Calculated properties

When NiAs-type chromium monotelluride (-2.4% biaxial strain parallel to (11-20)) is calculated with GGA-PBEsol, the strain normal to the (11-20) plane is 1.330 %.